{"formula": "KGaSi3O8", "sg": "P-1", "xc": "DFT (r2SCAN)", "mean Bader basin volume (K) [Å³]": 20.5, "mean Bader basin volume (Ga) [Å³]": 8.8, "mean Bader basin volume (Si) [Å³]": 2.8, "mean Bader basin volume (O) [Å³]": 18.4}
{"formula": "SnLaCa2", "sg": "P4/mmm, #123", "xc": "DFT (r2SCAN)", "interband ε2 (3 eV)": 8.5, "interband ε2 (5 eV)": 8.6}
{"formula": "CaSr3Ge2", "sg": "Ibam, #72", "xc": "DFT (r2SCAN)", "bulk modulus [GPa]": 25}
{"formula": "Pd2TaTi", "sg": "P4/mmm, #123", "xc": "DFT (r2SCAN)", "computed band gap with spin-orbit coupling [eV]": 0.00}